{"formula": "TiMnIrRu", "sg": "P4/nmm", "xc": "PET-OMat-S (machine-learned potential)", "volume [Å³ per atom]": 14.4}
{"formula": "HfS3", "sg": "Cmcm", "case": "+1% biaxial strain in the (010) plane", "xc": "PET-MAD-S 1.6+D3(BJ) (machine-learned potential)", "volume [Å³ per atom]": 21.0}
{"formula": "Ni6CoSi7", "sg": "P4/mmm, tetragonal", "case": "-1% biaxial strain in the (100) plane", "xc": "PBEsol", "volume [Å³ per atom]": 10.9}
{"formula": "Ba3NiO4", "sg": "R-3c, rhombohedral", "xc": "r2SCAN", "formation energy [eV per atom]": -2.42}
{"formula": "SrMnIn3", "sg": "Pm-3m, cubic", "case": "-1% uniaxial strain along [001]", "xc": "PBEsol", "magnetic moment [μB per atom]": 0.00}
{"formula": "CsBrF6", "sg": "R-3m, rhombohedral", "case": "+3% uniaxial strain along [0001]", "xc": "HSE06", "remark": "doubtful", "electron effective mass [electron masses]": 2.42}
{"formula": "LiMgPt3Si", "sg": "R3m, rhombohedral", "xc": "r2SCAN+D3(BJ)", "volume [Å³ per atom]": 15.4}
{"formula": "Ir8Ni", "sg": "I4/mmm, tetragonal", "case": "-0.75% uniaxial strain along [100]", "xc": "HSE06", "volume [Å³ per atom]": 13.6}
{"formula": "NaYIn2Cl6", "sg": "R3, rhombohedral", "xc": "PBEsol", "remark": "doubtful", "hole mass (harmonic mean over directions) [m_e]": 3.802}
{"formula": "CuAlS2", "sg": "R-3m, rhombohedral", "xc": "v2-sregTM", "hole mass (harmonic mean over directions) [m_e]": 0.777, "lab value": "CuAlS2 (I-42d): hole mass = 1.1 m_e (single crystal, heavy holes, topmost valence band V1, from exciton translation mass 1.0-1.3, exciton reflectivity analysis)"}
{"formula": "Pt3Ti2CuAl6", "sg": "Cmmm", "xc": "LAK", "remark": "doubtful: it includes the strain energy of another functional's geometry", "formation energy [eV per atom]": -0.72}
{"formula": "ordered CdSe0.125Te0.875", "sg": "Pmm2, orthorhombic", "xc": "r2SCAN", "formation energy [eV per atom]": -0.58}
{"formula": "BaCaMg4Bi4", "sg": "Cmme", "xc": "r2SCAN", "hole mass (harmonic mean over directions) [m_e]": 0.274}
{"formula": "Nb3C2N", "sg": "Immm, orthorhombic", "xc": "r2SCAN", "formation energy [eV per atom]": -0.89}
{"formula": "NpBr3", "sg": "P63/m, hexagonal", "xc": "N12", "largest spin moment on one atom [μB]": 3.966}
{"formula": "Al2SeSCl2", "sg": "Pm, monoclinic", "case": "-1.2% uniaxial strain along [010]", "xc": "LDA", "hole mass (harmonic mean over directions) [m_e]": 1.060}